Calculated properties

- AcAu₄Zn₆ (No. 187): r2SCAN meta-GGA calculated VBM–CBM gap 0.0 eV
- Lu₂Rh₉B₆ (No. 191): r2SCAN meta-GGA bulk modulus B 223 GPa
- Sm₂C₂Te (No. 15): HSE06 hybrid DFT density ρ 7.04 g/cm3, formation energy with respect to competing phases -43 meV atom⁻¹
- Bi₂TeS₅ (No. 11): r2SCAN+rVV10 shear modulus G 10 GPa, Young's modulus of elasticity 25 GPa